Crystal & Symmetry & Functional & Remark & Magnetic moment per atom [μB per atom] \\
\hline
orthorhombic BiIn2S4 & Imma & r2SCAN+rVV10 & - & 0.00 \\
stannite-type CuZn2GaSe4 & - & r²SCAN & - & 0.00 \\
trigonal NaNb6Te8 & P-3 & r2SCAN+rVV10 & - & 0.00 \\
cubic Ge32PSe31 & Pm-3m & r²SCAN & - & 0.00 \\
HfSn9O20 & C2/m & r²SCAN & - & 0.00 \\
cubic Cu3HfTe4 & P-43m & r²SCAN & - & 0.00 \\
orthorhombic Na2SiAs2 & Ibam & rev-vdW-DF2 & - & 0.00 \\
tetragonal V2SiO5 & I41/amd & HSE & - & 0.00 \\
Er2Ni3In5 & Cmc21 & r²SCAN & 4f moments left out & 0.00 \\
Ca7Sn4VSe16 & C2/m & HSEsol & - & 0.00 \\
SmTaB4 & P6/mmm & r2SCAN+rVV10 & 4f moments left out & 0.00 \\
hexagonal La2Al3Si & P6/mmm & r²SCAN & - & 0.00 \\
hexagonal UAu2 & P6/mmm & r²SCAN & - & 0.00 \\
cubic Sr4Ga6O12Te & I-43m & r²SCAN & - & 0.00 \\
rhombohedral TaRu5Si4 & R-3m & r²SCAN & - & 0.00 \\
triclinic K4ZrO4 & P-1 & r2SCAN+rVV10 & - & 0.00 \\
rhombohedral BaPb(BO3)2 & R-3 & HSE & - & 0.00 \\
cubic MgGe64 & P-43m & r2SCAN+rVV10 & - & 0.00 \\
monoclinic C6H12O & Pc & r2SCAN+rVV10 & - & 0.00 \\
rhombohedral La6BiO12 & R-3 & r²SCAN & - & 0.05 \\
Ag8HgCd15Al8S32 & I-4 & r2SCANh & - & 0.00 \\
tetragonal TaPd8 & I4/mmm & r²SCAN & - & 0.00 \\
orthorhombic ZrSI & Pmmn & r2SCAN+rVV10 & - & 0.00 \\
monoclinic SrAg2In3 & C2/m & r²SCAN & - & 0.00 \\
hexagonal GdZnSi & P-6m2 & r2SCAN+rVV10 & - & 2.46 \\
triclinic Cd8Zn7BeTe12Se4 & P1 & HSEsol & - & 0.00 \\
triclinic CaLaFeWO6 & P1 & r2SCAN+U+rVV10 & - & 0.00 \\
triclinic RhSb7Te16F48 & P1 & r2SCAN+rVV10 & - & 0.00 \\
Sr4Pt & Cmce & r²SCAN & - & 0.00 \\
triclinic MoCu3Si8P12 & P1 & r²SCAN & - & 0.00 \\
orthorhombic In2AlP3 & Imm2 & r2SCAN+rVV10 & - & 0.00 \\
InBi2Te & P4/mmm & r2SCAN+rVV10 & - & 0.00 \\